Simulation summary

According to PBE0-D3(BJ), gaseous AlMe2(NMe2) has a d(Al-C), centre to ligand of 1.956 Å, a d(Al-N), centre to ligand of 1.781 Å, an IAO atomic charge at the Al centre of 1.14 e and a Bader charge of the central Al atom of 2.33 e.

At the r2SCAN on r2SCAN+rVV10 geometries level, a C atom (bonded to H, N and C, and to Mo of the surface; one of 2 alike) of intact adsorbed pyrrole on Mo(110) (clean surface) (adsorbed at an areal density of 0.89/nm²) shows a net Bader charge of the carbon atom in the ground state of 0.03 e, a q_Bader(C) with the core hole (hole charge included) of -0.83 e and an increase in the adsorbate's Bader electron population with the core hole (an overestimate of the charge transfer) of 0.80.

At the DFT-r2SCAN level, a Ga atom (bonded to 4 O; 3.94 Å from the defect) at interstitial H (charge -1; as a hydroxyl; nearest metals Zn at 2.5 Å, In at 2.6 Å, In at 2.6 Å, Zn at 2.9 Å and Ga at 3.0 Å) in In-Ga-Zn oxide (amorphous, 2:2:1 metal atomic ratio) (remark: not checked against measurements; a learned potential made the glass; metals trap two of the electrons, and in HSE06 such forms are almost never as stable as charge +1; includes a lasting rearrangement of the glass; without the cell's charged background, about 0.2 eV higher per unit of positive charge; with the core hole its sign may differ) shows an initial-state Ga 1s core-level shift (CLS) from the mean Ga binding energy in the defect-free film of 0.00 eV and an initial-state Ga 1s core-level binding energy shift relative to the same atom in the defect-free structure of -0.10 eV.

According to CCSD(T)//PBE0-D3(BJ), the gas-phase reaction TeH(OEt) → TeH + OEt (remark: not checked against measurements; spin-orbit coupling is treated only roughly) has a BDE at 298 K of 206.5 kJ/mol.

At the r2SCAN+rVV10 level, the etch step *WO2 + *F → WO2F(g) (the W is an adatom, and takes F from the terrace) on W(110) bearing 0.9 terrace F per nm² (1.13 nm² surface cell) (remark: not checked against measurements; the open-shell product is less sure) shows a ΔE_rxn including desorption of the products of 5.48 eV and a desorption energy of the volatile product of 5.64 eV.

According to DFT-HSE06, substitutional Ge on the Si site in quartz (SiO₂) (space group P3₂21) (total magnetic moment 0 μB for q = 0 and 1 μB for q = -1) (remark: the same atoms are lower as another defect; one vibration describes it poorly; from an extrapolated curve; such barriers missed their lab check, and real ones can be far lower) has a classical electron-capture energy barrier from the crossing of the configuration-coordinate curves, initial charge 0 of 0.42 eV, a Marcus electron-capture barrier, q = 0 of 0.37 eV and a Marcus barrier height for hole trapping at the defect with charge -1 of 2.17 eV.

According to transition-state theory on rev-vdW-DF2//r2SCAN+rVV10, imidazole adsorbed on a-Si₃N₄ with 4.3 NH₂/nm² and 4.3 NH/nm² (1.16 nm² surface unit cell, gas-phase pressure of 10 Pa) (remark: not checked against measurements; one patch of a glass that a learned potential made; the slab has a lower form) has a lg θeq for molecular adsorption at 250 °C, with no reactions considered of -5.1.

According to B3LYP-D4/C-PCM, the reaction of the HF₂⁻ anion with Ge(SiH₃)F₂–SiH₃ (model compound for SiGe) that cleaves the Ge–Si linkage in water (microsolvated by 3 extra waters, 1 mol/L etchant, associative route) (remark: this method missed its lab check; B3LYP-D4 and ωB97M-V disagree, so the saddle may be misplaced; ωB97M-V's barriers for Ge and SiGe are far above those from measured etch rates) has a ΔG at 25 °C from the lower to the upper of the two points defining the ωB97M-V barrier of 174.5 kJ/mol.

At the r2SCAN ΔSCF level, F on O's site next to N on O's site in rutile GeO2 (space group P42/mnm) (charge 0, atom: F with 3 Ge at 1.97 to 2.08 Å and 1 N at 2.49 Å, part of the defect) (remark: such values missed their lab check, which had only other elements) shows a F 1s core-level shift with respect to F_O in the +1 charge state of -0.74 eV, an initial-state contribution to the F 1s core-level shift relative to substitutional F on the O site in charge state +1 of -0.74 eV and a final-state component of the F 1s CLS (vs. F_O with q = +1) of 0.00 eV.

According to RPBE-D3//r2SCAN+rVV10, Hf(OMe)4 adsorbed on hydroxylated anatase TiO2(001), with 4.7 terminal OH per nm² (molecular adsorption, coverage 0.78 nm⁻²) (remark: not checked against measurements; the real surface's reconstruction is left out; counts from the monomer, though the vapour can be largely dimers) has an E_slab+ads − E_slab − E_ads,free of -1.55 eV.

At the optB88-vdW//rev-vdW-DF2 level, SiClN(C(CH3)(NCH3))(CH3) adsorbed on Ni/Si-terminated NiSi(010) (axes b < a < c) (remark: the same calculation in rev-vdW-DF2 missed its lab check; some starts fell apart, so it may be short-lived) shows a formation energy, gas references CH₄, NH₃, SiH₄, HCl and H₂ of 0.83 eV.

According to r2SCAN+rVV10 on rescaled rev-vdW-DF2 geometries, substitutional As at the Ir site 0.6 Å below the Si-terminated IrSi(011) surface (cell edges b₀ < a₀ < c₀, As sits off the site in the optimized structure) (remark: the same calculation in rev-vdW-DF2 missed its lab check on pure metals) has an E_form(As_Ir) with respect to AsH₃(g) − 3/2 H₂(g) and solid Ir of 0.14 eV.